Nb2WTaC4 (space group Cm) by PET-OMat-S (machine-learned potential) -> bulk modulus 296 GPa
intermetallic LiRuPdIn (space group F-43m) by TASK -> calculated band gap 0.00 eV